Compound; Symmetry; System; Method; Result
AlRu2W; P4/mmm; -; PBE; "crystallographic density Dx 12.04 g/cm3; mean nearest-neighbour distance 2.626 angstrom; lattice parameter along the a axis 3.002 angstrom; lattice parameter c 6.319 angstrom; mean W-site bond distance (CN = 8) 2.688 angstrom"
Pt8Ge3Si5; Pm; +1% uniaxial strain along [100]; r2SCAN; "lattice parameter along the a axis 5.720 angstrom; lattice parameter b 7.274 angstrom; lattice parameter c 6.017 angstrom; crystallographic density Dx 12.73 g/cm3; mean nearest-neighbour distance 2.432 angstrom; d_min(Ge–first shell) 2.498 angstrom"
ordered W0.5Mo0.5SeTe; P3m1; -1.5% strain applied along the [11-20] axis; LDA; theoretical bandgap 0.5 eV
AgCrMo2O8; C2/c; -; PBE+U; ΔHf -1.9 eV per atom
Mg3CdZn2Se6; P3m1; on the lattice of Mg3CdZn2S6; PBE; harmonic average of the effective mass of holes over crystal directions 0.463 m_e
NbO4V; Cmmm; +2.25% strain along [001], no Poisson relaxation; r2SCAN; net magnetization 0.3 Bohr magnetons per atom
ordered Mg0.2Hg0.6Zn0.2Te; Imm2; under biaxial strain of -1.5% in the (100) plane; PET-OMAD-S (machine-learned potential); volume per atom 32 A^3/atom
B8Fe6Ta7; P6/m; -; PBE; ΔHf -0.6 eV per atom
GeN8Si4Zr; Pm; -; PBE0@PBE; theoretical bandgap 4.6 eV
ordered W0.75Mo0.25Se2; P-6m2; under an applied pressure of 4 GPa; PBE+D3(BJ); "lattice parameter along the a axis 3.239 angstrom; lattice parameter c 24.66 angstrom; crystallographic density Dx 9.482 g/cm3; mean nearest-neighbour distance 2.519 angstrom; d_min(W–first shell) 2.522 angstrom; maximum first-shell bond length around tungsten 2.522 angstrom"
CuNi2Zn3; P4/mmm; -; RPBE; DOS within ~0.2 eV of EF 0.424 states/eV per atom
CoPdPtZn; Pmm2; under biaxial strain of -1% in the (100) plane; PBE; "total DOS at the Fermi energy 0.885 states/eV per atom; Fermi-surface average of vF 2.714 10⁵ m/s; spin polarization near EF -70.98 %; maximum site-projected spin moment 1.970 μ_B; strain energy per atom 2.674 meV per atom; mean biaxial stress (tension positive) -3.045 GPa"